DFT results

1. 4H-SiC, point defect Co(C), 4H polytype, quasi-cubic (k) C site, charge +1, Co relaxed off the site, like an interstitial beside a vacancy, no free-carrier scattering, 1e20 defects/cm³: PBEsol (partly with r2SCAN force constants) + T-matrix and Boltzmann transport (remark: the same calculation in r2SCAN missed its lab check on dopants that give free carriers; the defect's scattering is probably a little low; from a small supercell, whose images affect the defect strongly; rough, as a distortion around the defect is nearly unstable) mean phonon-defect scattering rate (2 THz) 5.9 ns⁻¹, mean phonon-defect scattering rate (3 THz) 110 ns⁻¹, mean phonon-defect scattering rate (4 THz) 24 ns⁻¹, mean phonon-defect scattering rate (6 THz) 230 ns⁻¹, mean phonon-defect scattering rate (8 THz) 150 ns⁻¹, mean phonon-defect scattering rate (12 THz) 150 ns⁻¹